Computed values

Task: estimate the rVV10 result for InGaPAs (Pmm2).
Answer: average volume per atom 25 Å3/atom

Q: What does r²SCAN+rVV10 give for Sn3SiS4Te4 (P1, No. 1)?
A: The alloy formation enthalpy from the P21/c parent compounds SiSTe and SnSTe is -0.359 meV atom⁻¹.

Task: estimate the MACE-MPA-0 (machine-learned potential) result for the calcium lanthanum oxide Ca2LaO3 (P-3m1, No. 164).
Answer: Hill shear modulus 66.67 GPa, modulus of elasticity (Hill average) 166.0 GPa, single-crystal elastic constant C11 194.3 GPa, single-crystal elastic constant C12 51.86 GPa, single-crystal elastic constant C13 66.00 GPa and single-crystal elastic constant C33 224.7 GPa

Q: What does DFT (r2SCAN) give for Cs2AgAuTiS4 (C222, No. 21) (under 2 GPa pressure)?
A: The calculated band gap is 1.5 eV.

Task: estimate the BLYP+SOC result for the magnesium mercury selenide MgHg2Se3 (P6_3mc, No. 186).
Answer: calculated band gap 0.0 eV

Task: estimate the MACE-MPA-0 (machine-learned potential) result for the cobalt boride Co2B (I4/mcm, No. 140) ((001)-plane biaxial strain: +0.8%).
Answer: strain energy per atom 1.495 meV atom⁻¹ and avg. in-plane stress (+ = tension) 3.416 GPa

Task: estimate the r²SCAN+rVV10 result for InCl (Cmcm).
Answer: heat of formation -1.0 eV/atom
Experiment gives InCl (P213) a formation enthalpy of -44.6 kcal/mol (single crystal, 298 K).

Q: What does PET-MAD-S 1.6 (machine-learned potential) give for PbSnSeTe (P2_1/m, No. 11)?
A: The frequency of the highest optical mode at Γ in the computed cell is 122.9 cm-1.

Task: estimate the DFT (PBEsol) result for the titanium niobium nitride TiNb2N3 (Cm, No. 8).
Answer: bulk modulus K 315 GPa

Q: What does PBE0 give for the Li-Sr-Ca-Bi compound Li2SrCaBi2 (P-3m1, No. 164) (lattice fixed to that of Li2SrCaSb2)?
A: The calculated Eg (direct) is 2.004 eV.

Q: What does PBE0 give for the magnesium mercury zinc telluride MgHgZn2Te4 (P3m1, No. 156) ((0001)-plane biaxial strain: -2%)?
A: The softest optical mode frequency at q = 0 (negative if unstable) is 25.52 cm-1.

Task: estimate the rVV10 result for the mercury phosphide HgP2 (P6_3/mmc, No. 194) (under 4 GPa pressure).
Answer: density of states N(E) averaged over approximately EF ± 0.2 eV 0.133 states/eV per atom

Q: What does DFT (PBEsol) give for Li3Ga (Fm-3m)?
A: The heat of formation is -0.2 eV/atom.

Task: estimate the hybrid DFT (HSE06) result for Ti3ZnC2 MAX phase.
Answer: softest optical mode frequency at q = 0 (negative if unstable) 55.45 cm-1

Q: What does MACE-MPA-0 (machine-learned potential) give for Si5C3 (R3m)?
A: The average volume per atom is 12 Å3/atom.

Q: What does PBEsol+DMFT give for LaMnSbO6 (P312, No. 149) ((10-10)-plane biaxial strain: -1%)?
A: The largest screened d-shell local moment in the paramagnetic phase is 2.969 Bohr magnetons and the largest instantaneous d-electron local moment is 3.165 Bohr magnetons.